Simulation summary

At the PET-OMat-S (machine-learned potential) level, neutral antisite S on the P sublattice (SP) in manganese phosphorus trisulfide [#12] (30-atom supercell, referenced to the pure elements) (remark: doubtful: it includes the strain energy of another functional's geometry) shows a ΔE_f of 2.33 eV.
At the HSE06@PBE level, a (010) slab of Ga1 In1 N2 [#26] (5.8-Å-thick slab) shows a valence band maximum below the vacuum level of 5.99 eV.
At the PBE+D3(BJ) level, Al1 As6 Ga4 In1 [#21] shows a mixing enthalpy with respect to I-4m2 InGa₂As₃ and I-4m2 AlGa₂As₃ of -0.266 meV per atom.
According to PW91+SOC, C1 Ge1 Pb1 Sn1 [#160] has a N(E) within ~0.2 eV of E_F of 0.193 states/eV per atom.